compound  case  method  remark  result
CH2C(CH2)O on the (10-15) surface of ruthenium  -  optB88-vdW//rev-vdW-DF2  the same calculation in rev-vdW-DF2 missed its lab check  reaction energy to form it from the gases CH4, H2O and H2 1.53 eV
Mo(CH3C(O)CHC(CH2)O)(acac) adsorbed on Mo(321)  acac: acetylacetonate  optB88-vdW//rev-vdW-DF2  the same calculation in rev-vdW-DF2 missed its lab check  formation energy taking Mo(s), CH4(g), H2O(g) and H2(g) as the reference states 4.90 eV
F on O's site in amorphous InGaZnO4  at an O site originally bonded to Ga at 1.86 Å, Ga at 1.90 Å, Zn at 2.06 Å, In at 2.29 Å, Fermi level at the conduction band minimum, against ½F2 and ½O2  HSE06 (relaxed in HSE06)  a learned potential made the glass; not checked against measurements; one site in one model; the ion has left its site, so it's more like an interstitial near a neutral vacancy  formation energy in charge state -1 0.84 eV
Rh(cod) adsorbed on Rh(211)  cod: 1,5-cyclooctadiene  r2SCAN+rVV10//rev-vdW-DF2  the same calculation in rev-vdW-DF2 missed its lab check; the slab's lower magnetic state isn't used  formation energy (reference species: Rh(s), CH4(g), H2(g)) 6.27 eV